Simulation summary

* gaseous AlF3, name: aluminium trifluoride: binary-encounter-Bethe (BEB) theory on Hartree-Fock orbitals with an ωB97M-V threshold (remark: not checked against measurements; its ionization threshold is unsure) electron-impact total ionization cross section (TICS) at 200 eV 4.54 Å², electron-impact total ionization cross section (TICS) at 500 eV 3.03 Å², electron-impact total ionization cross section (TICS) at 1000 eV 1.94 Å²
* gaseous WOF4, name: tetrafluorooxotungsten: binary-encounter-Bethe (BEB) theory on Hartree-Fock orbitals with an ωB97M-V threshold (remark: not checked against measurements; Hartree-Fock's electronic state may differ from DFT's) electron-impact total ionization cross section (TICS) at 200 eV 7.57 Å², electron-impact total ionization cross section (TICS) at 500 eV 5.11 Å², electron-impact total ionization cross section (TICS) at 1000 eV 3.28 Å²
* gaseous ZrF4(NCMe), name: (acetonitrile)tetrafluorozirconium: binary-encounter-Bethe (BEB) theory on Hartree-Fock orbitals with an ωB97M-V threshold (remark: not checked against measurements; its ionization threshold is unsure; Hartree-Fock's electronic state may differ from DFT's) electron-impact total ionization cross section (TICS) at 200 eV 11.1 Å², electron-impact total ionization cross section (TICS) at 500 eV 7.18 Å², electron-impact total ionization cross section (TICS) at 1000 eV 4.54 Å²
* gaseous PO2(OH), name: hydroxodioxophosphorus: binary-encounter-Bethe (BEB) theory on Hartree-Fock orbitals with an ωB97M-V threshold (remark: not checked against measurements) electron-impact total ionization cross section (TICS) at 200 eV 5.69 Å², electron-impact total ionization cross section (TICS) at 500 eV 3.59 Å², electron-impact total ionization cross section (TICS) at 1000 eV 2.24 Å²
* gaseous TaF4(NCO), name: tetrafluoro(isocyanato)tantalum: binary-encounter-Bethe (BEB) theory on Hartree-Fock orbitals with an ωB97M-V threshold (remark: not checked against measurements; Hartree-Fock's electronic state may differ from DFT's) electron-impact total ionization cross section (TICS) at 200 eV 9.56 Å², electron-impact total ionization cross section (TICS) at 500 eV 6.35 Å², electron-impact total ionization cross section (TICS) at 1000 eV 4.05 Å²
* gaseous Mo(CF3)F5, name: pentafluoro(trifluoromethyl)molybdenum: binary-encounter-Bethe (BEB) theory on Hartree-Fock orbitals with an ωB97M-V threshold (remark: not checked against measurements; Hartree-Fock's electronic state may differ from DFT's) electron-impact total ionization cross section (TICS) at 200 eV 11.1 Å², electron-impact total ionization cross section (TICS) at 500 eV 7.60 Å², electron-impact total ionization cross section (TICS) at 1000 eV 4.92 Å²
* gaseous C4F10, name: decafluorobutane: binary-encounter-Bethe (BEB) theory on Hartree-Fock orbitals with an ωB97M-V threshold (remark: not checked against measurements; its ionization threshold is unsure) electron-impact total ionization cross section (TICS) at 200 eV 13.3 Å², electron-impact total ionization cross section (TICS) at 500 eV 9.11 Å², electron-impact total ionization cross section (TICS) at 1000 eV 5.90 Å²
* gaseous GaF2Cl, name: chlorodifluorogallium: binary-encounter-Bethe (BEB) theory on Hartree-Fock orbitals with an ωB97M-V threshold (remark: not checked against measurements) electron-impact total ionization cross section (TICS) at 200 eV 6.19 Å², electron-impact total ionization cross section (TICS) at 500 eV 4.09 Å², electron-impact total ionization cross section (TICS) at 1000 eV 2.63 Å²
* gaseous SiH3(CF3), name: (trifluoromethyl)silane: binary-encounter-Bethe (BEB) theory on Hartree-Fock orbitals with an ωB97M-V threshold (remark: not checked against measurements) electron-impact total ionization cross section (TICS) at 200 eV 6.86 Å², electron-impact total ionization cross section (TICS) at 500 eV 4.36 Å², electron-impact total ionization cross section (TICS) at 1000 eV 2.74 Å²
* gaseous WO2F2, name: difluorodioxotungsten: binary-encounter-Bethe (BEB) theory on Hartree-Fock orbitals with an ωB97M-V threshold (remark: not checked against measurements; Hartree-Fock's electronic state may differ from DFT's) electron-impact total ionization cross section (TICS) at 200 eV 6.96 Å², electron-impact total ionization cross section (TICS) at 500 eV 4.58 Å², electron-impact total ionization cross section (TICS) at 1000 eV 2.91 Å²
* gaseous CHF2CF2CH2F, name: 1,1,2,2,3-pentafluoropropane: binary-encounter-Bethe (BEB) theory on Hartree-Fock orbitals with an ωB97M-V threshold (remark: not checked against measurements; its ionization threshold is unsure) electron-impact total ionization cross section (TICS) at 200 eV 9.08 Å², electron-impact total ionization cross section (TICS) at 500 eV 6.04 Å², electron-impact total ionization cross section (TICS) at 1000 eV 3.86 Å²
* gaseous TiF2Cl2, name: dichlorodifluorotitanium: binary-encounter-Bethe (BEB) theory on Hartree-Fock orbitals with an ωB97M-V threshold (remark: not checked against measurements; Hartree-Fock's electronic state may differ from DFT's) electron-impact total ionization cross section (TICS) at 200 eV 8.41 Å², electron-impact total ionization cross section (TICS) at 500 eV 5.21 Å², electron-impact total ionization cross section (TICS) at 1000 eV 3.24 Å²
* gaseous ClO3F, name: fluorotrioxochlorine: binary-encounter-Bethe (BEB) theory on Hartree-Fock orbitals with an ωB97M-V threshold (remark: not checked against measurements) electron-impact total ionization cross section (TICS) at 200 eV 5.88 Å², electron-impact total ionization cross section (TICS) at 500 eV 3.87 Å², electron-impact total ionization cross section (TICS) at 1000 eV 2.46 Å²
* gaseous TaF3Cl2, name: dichlorotrifluorotantalum: binary-encounter-Bethe (BEB) theory on Hartree-Fock orbitals with an ωB97M-V threshold (remark: not checked against measurements; Hartree-Fock's electronic state may differ from DFT's) electron-impact total ionization cross section (TICS) at 200 eV 9.79 Å², electron-impact total ionization cross section (TICS) at 500 eV 6.15 Å², electron-impact total ionization cross section (TICS) at 1000 eV 3.84 Å²
* gaseous SiF3Br, name: bromotrifluorosilane: binary-encounter-Bethe (BEB) theory on Hartree-Fock orbitals with an ωB97M-V threshold (remark: not checked against measurements; its ionization threshold is unsure) electron-impact total ionization cross section (TICS) at 200 eV 6.96 Å², electron-impact total ionization cross section (TICS) at 500 eV 4.39 Å², electron-impact total ionization cross section (TICS) at 1000 eV 2.74 Å²
* gaseous C2F5COF, name: pentafluoropropionyl fluoride: binary-encounter-Bethe (BEB) theory on Hartree-Fock orbitals with an ωB97M-V threshold (remark: not checked against measurements) electron-impact total ionization cross section (TICS) at 200 eV 9.70 Å², electron-impact total ionization cross section (TICS) at 500 eV 6.59 Å², electron-impact total ionization cross section (TICS) at 1000 eV 4.25 Å²
* gaseous [InF3]2, name: indium trifluoride dimer: binary-encounter-Bethe (BEB) theory on Hartree-Fock orbitals with an ωB97M-V threshold (remark: not checked against measurements; its ionization threshold is unsure) electron-impact total ionization cross section (TICS) at 200 eV 11.4 Å², electron-impact total ionization cross section (TICS) at 500 eV 7.92 Å², electron-impact total ionization cross section (TICS) at 1000 eV 5.15 Å²
* gaseous TiHF3, name: trifluorohydridotitanium: binary-encounter-Bethe (BEB) theory on Hartree-Fock orbitals with an ωB97M-V threshold (remark: not checked against measurements; Hartree-Fock's electronic state may differ from DFT's) electron-impact total ionization cross section (TICS) at 200 eV 5.45 Å², electron-impact total ionization cross section (TICS) at 500 eV 3.65 Å², electron-impact total ionization cross section (TICS) at 1000 eV 2.33 Å²
* gaseous SeOF4, name: tetrafluorooxoselenium: binary-encounter-Bethe (BEB) theory on Hartree-Fock orbitals with an ωB97M-V threshold (remark: not checked against measurements) electron-impact total ionization cross section (TICS) at 200 eV 6.84 Å², electron-impact total ionization cross section (TICS) at 500 eV 4.60 Å², electron-impact total ionization cross section (TICS) at 1000 eV 2.95 Å²
* gaseous SO2H2, name: dihydridodioxosulfur: binary-encounter-Bethe (BEB) theory on Hartree-Fock orbitals with an ωB97M-V threshold (remark: not checked against measurements) electron-impact total ionization cross section (TICS) at 200 eV 4.99 Å², electron-impact total ionization cross section (TICS) at 500 eV 3.10 Å², electron-impact total ionization cross section (TICS) at 1000 eV 1.92 Å²
* gaseous N2F4, name: tetrafluorohydrazine: binary-encounter-Bethe (BEB) theory on Hartree-Fock orbitals with an ωB97M-V threshold (remark: not checked against measurements) electron-impact total ionization cross section (TICS) at 200 eV 6.26 Å², electron-impact total ionization cross section (TICS) at 500 eV 4.25 Å², electron-impact total ionization cross section (TICS) at 1000 eV 2.74 Å²
* gaseous TiF2(OH)2, name: difluorodihydroxotitanium: binary-encounter-Bethe (BEB) theory on Hartree-Fock orbitals with an ωB97M-V threshold (remark: not checked against measurements; Hartree-Fock's electronic state may differ from DFT's) electron-impact total ionization cross section (TICS) at 200 eV 7.41 Å², electron-impact total ionization cross section (TICS) at 500 eV 4.85 Å², electron-impact total ionization cross section (TICS) at 1000 eV 3.08 Å²
* gaseous NbF5(CO), name: carbonylpentafluoroniobium: binary-encounter-Bethe (BEB) theory on Hartree-Fock orbitals with an ωB97M-V threshold (remark: not checked against measurements; its ionization threshold is unsure; Hartree-Fock's electronic state may differ from DFT's) electron-impact total ionization cross section (TICS) at 200 eV 9.34 Å², electron-impact total ionization cross section (TICS) at 500 eV 6.31 Å², electron-impact total ionization cross section (TICS) at 1000 eV 4.05 Å²
* gaseous BrF3, name: bromine trifluoride: binary-encounter-Bethe (BEB) theory on Hartree-Fock orbitals with an ωB97M-V threshold (remark: not checked against measurements) electron-impact total ionization cross section (TICS) at 200 eV 5.47 Å², electron-impact total ionization cross section (TICS) at 500 eV 3.59 Å², electron-impact total ionization cross section (TICS) at 1000 eV 2.28 Å²
* gaseous NiF2, name: nickel difluoride: binary-encounter-Bethe (BEB) theory on Hartree-Fock orbitals with an ωB97M-V threshold (remark: not checked against measurements; Hartree-Fock's electronic state may differ from DFT's) electron-impact total ionization cross section (TICS) at 200 eV 4.52 Å², electron-impact total ionization cross section (TICS) at 500 eV 3.22 Å², electron-impact total ionization cross section (TICS) at 1000 eV 2.13 Å²
* gaseous ReO3H, name: hydridotrioxorhenium: binary-encounter-Bethe (BEB) theory on Hartree-Fock orbitals with an ωB97M-V threshold (remark: not checked against measurements; Hartree-Fock's electronic state may differ from DFT's) electron-impact total ionization cross section (TICS) at 200 eV 6.70 Å², electron-impact total ionization cross section (TICS) at 500 eV 4.26 Å², electron-impact total ionization cross section (TICS) at 1000 eV 2.67 Å²
* gaseous SnF3(OH), name: trifluoro(hydroxo)tin: binary-encounter-Bethe (BEB) theory on Hartree-Fock orbitals with an ωB97M-V threshold (remark: not checked against measurements) electron-impact total ionization cross section (TICS) at 200 eV 6.43 Å², electron-impact total ionization cross section (TICS) at 500 eV 4.22 Å², electron-impact total ionization cross section (TICS) at 1000 eV 2.68 Å²